compound & space group & theory & mean atomic volume [Å3/atom] \\
\hline
cubic ordered Sr0.5Ca0.5FeO3 & No. 225 & r²SCAN+U & 11.1 \\